formula	system	method	Nb 4d character of the added electron's orbital in the geometry-optimised anion [%]	Cl 3p character of the added electron's orbital in the geometry-optimised anion [%]	portion of the geometry-optimised anion's extra-electron orbital falling outside the shells occupied in the free atoms [%]	r$_{rms}$ of the extra electron's orbital in the relaxed anion [Å]
gaseous NbCl4(NHtBu)	name: (tert-butylamido)tetrachloroniobium	ωB97M-V//ωB97X-D3(BJ)	73	17	6	1.6